CCSD(T)//ωB97X-D3(BJ) predicts that N atom loss from gaseous ClCN to form CCl (parent molecule: cyanogen chloride) (remark: not checked against measurements) has a bond dissociation energy at 0 K of 7.78 eV.
ωB97M-V//ωB97X-D3(BJ) gives the gas-phase dissociation Mo(MeCp)(NO) → Mo(NO) + MeCp (remark: not checked against measurements; a ground state's spin is unsure; spin-contaminated) a bond dissociation energy at 0 K of 3.59 eV.